Cs$_2$SiAs$_2$ in #72; Boltzmann equation in r²SCAN; share of the lattice thermal conductivity that is tunnelling between modes at 300 K by the Boltzmann equation in r2SCAN 6.12 %; ratio of the best direction's lattice thermal conductivity to the worst's at 300 K by the Boltzmann equation in r2SCAN 5.48; lattice thermal conductivity in its worst direction at 300 K by the Boltzmann equation in r2SCAN 0.40 W/(m K); mean width of the phonons, as a share of their frequency, at 300 K by the Boltzmann equation in r2SCAN 3.02 %; mean lattice thermal conductivity in r2SCAN at 300 K 1 W/(m K)
Sn$_6$Se$_5$ in #12; r²SCAN+rVV10; formation energy -0.29 eV/atom
YMgZn2 in Fm-3m, (211) surface; r2SCAN meta-GGA; surface energy 1.29 J/m2
Mn$_6$AlSi in #123; r²SCAN, with independent particles; film's extinction coefficient k at 365 nm 2.78; film's refractive index n at 365 nm 2.68
Co$_2$CuGe$_2$ in #51; r2SCAN meta-GGA; width of the hyperbolic range of photon energy 0.00 eV; chroma C* 2; lightness L* 71; redness a* 2; yellowness b* 2; least plasma energy over polarisations 3.07 eV
Y2O2(O2) in C2/m; Boltzmann equation in r²SCAN; share of the lattice thermal conductivity that is tunnelling between modes at 300 K by the Boltzmann equation in r2SCAN 1.12 %; ratio of the best direction's lattice thermal conductivity to the worst's at 300 K by the Boltzmann equation in r2SCAN 1.21; lattice thermal conductivity in its worst direction at 300 K by the Boltzmann equation in r2SCAN 15.46 W/(m K); mean width of the phonons, as a share of their frequency, at 300 K by the Boltzmann equation in r2SCAN 1.23 %; mean lattice thermal conductivity at 300 K by the Boltzmann equation in r2SCAN 17.49 W/(m K); mean lattice thermal conductivity in r2SCAN at 300 K in grains of 20 nm 6.6 W/(m K)
SrPd$_2$Al in #59; r2SCAN meta-GGA; magnetic moment 0.00 μB/atom
TiWCu in #129; revTPSS; volume 14.3 Å³/atom
spinel ZnIn$_2$O$_4$; r²SCAN, harmonic; root-mean-square displacement of In along one axis at 298 K by r2SCAN 0.0678 Å
Sc5SbSe5 in Cm, spin-orbit: if heavy; the Boltzmann equation for a metal (r²SCAN, scaled by Ziman's formula, with PBEsol's spin-orbit correction); phonon-limited resistivity at 77 K by Ziman's formula in r2SCAN, with any correction for spin-orbit coupling 4.62 μΩ cm
Na2Se3U in C2/m; r²SCAN+rVV10 (remark: the magnetic order is undecided); magnetic moment 0.00 μB/atom
MgZn2Se3 in Cmc21, temperature: 900, bands: hse06, carriers: electrons, doping: 19; strained cells' levels (r²SCAN, without spin-orbit coupling); electrons' deformation potential 5.3 eV